Simulation summary

formula, case, method, remark, result
single-layer BN stacked on polar single-layer Ga2Se3 with the α-In2Se3 structure, "√7×√7 on √3×√3 cells, rotated by 11°, the polar layer strained to fit, as the polar layer's dipole switches from away from BN to toward it", rev-vdW-DF2, not checked against measurements, ΔE 0.49 meV Å⁻²; change in electrostatic potential difference (top vacuum minus bottom vacuum) 2.107 V; change in the average electrostatic potential at the BN atoms relative to that at the polar-layer atoms 1.020 V
monolayer HfSe2 on a polar monolayer of CuInP2Se6, "√3×√3 on 1×1 cells, rotated by 30°, the polar layer strained to fit, as the polar layer's dipole switches from away from HfSe2 to toward it", HSE06-D3(BJ) on r²SCAN+rVV10 geometries, "not checked against measurements; probably too large, from the D3 term", ΔE -2.41 meV Å⁻²
monolayer WS2 on a polar monolayer of CuInP2Se6, "2×2 on 1×1 cells, the polar layer strained to fit, as the polar layer's dipole switches from away from WS2 to toward it", rev-vdW-DF2, not checked against measurements, "ΔE -1.54 meV Å⁻²; change in electrostatic potential difference (top vacuum minus bottom vacuum) 0.648 V; variation of the valence band offset (VBO), taken as the edge of WS2 minus that of the polar layer -0.295 eV; variation of the conduction band offset (CBO), taken as WS2 minus the polar layer -0.334 eV; change in the average electrostatic potential at the WS2 atoms relative to that at the polar-layer atoms 0.314 V"
single-layer WS2 stacked on polar single-layer Ga2S3 with the α-In2Se3 structure, "2×2 on √3×√3 cells, rotated by 30°, the polar layer strained to fit, as the polar layer's dipole switches from away from WS2 to toward it", HSE06-D3(BJ) on r²SCAN+rVV10 geometries, not checked against measurements, ΔE 0.75 meV Å⁻²; change in electrostatic potential difference (top vacuum minus bottom vacuum) 3.147 V